- Pt2B (P6_3/mmc), substitutional Mg impurity at the Pt site, 1/16 substitution: GGA-PBEsol energy of substitution -1.16 eV
- Zr3Mo3N4 (R32), substitutional W impurity at the Zr site, 1/12 substitution: MACE-MPA-0 (machine-learned potential) energy of substitution 1.99 eV
- Zr6RhBi2 (P-62m), Ag substituting for Bi, 1 in 6: PET-OMat-S (machine-learned potential) energy of substitution 1.17 eV
- Zn8SSe7 (P3m1), substitutional Cl impurity at the Se site (site 3 of 7), 1/21 substitution: r2SCAN+SOC (remark: doubtful: it includes the strain energy of another functional's geometry) energy of substitution 1.58 eV
- Sc3In2GaN6 (Pm), substitutional Cd impurity at the Sc site (site 3 of 3), 1/12 substitution: HSE (remark: doubtful: it includes the strain energy of another functional's geometry) energy of substitution 6.93 eV
- Hf2ZrCN2 (C2/m), H substituting for N, 1 in 10: r2SCAN+rVV10 energy of substitution 3.53 eV
- Ti6VRh5 (C2/m), substitutional Cu impurity at the Rh site (next to 4 Rh, 8 Ti and 2 V), 1/15 substitution: r2SCAN+rVV10 energy of substitution 1.54 eV
- AgHg2InTe4 (I-42m), substitutional Li impurity at the Hg site, 1/8 substitution: r2SCAN+SOC (remark: doubtful: it includes the strain energy of another functional's geometry) energy of substitution -1.16 eV
- C15 NbCr2 (Fd-3m), Sn substituting for Nb, 1 in 8: DFT-LDA (remark: doubtful: it includes the strain energy of another functional's geometry) energy of substitution 0.04 eV
- Sn3Pt2S8Se2 (P3m1), substitutional P impurity at the S site (site 5 of 8), 1/24 substitution: PET-MAD-S 1.6+D3(BJ) (machine-learned potential) energy of substitution 0.80 eV
- tetragonal zircon BVO, substitutional Nb impurity at the vanadium site, 1/6 substitution: GGA-PBEsol energy of substitution -0.18 eV
- LaRh6Se8 (R-3), substitutional P impurity at the Se site (3-fold site), 1/16 substitution: r2SCAN-L (remark: doubtful: it includes the strain energy of another functional's geometry) energy of substitution 0.10 eV